Simulation summary

[r2SCAN meta-GGA] Sn2SiGe2 [R3m], -2.4% biaxial strain in the (0001) plane: out-of-plane strain normal to (0001) = 1.260 %
[MS-PBEl] AuCu₂GaS₄ [I-42m]: average DOS within approximately ±0.2 eV of the Fermi level = 0.648 states/eV per atom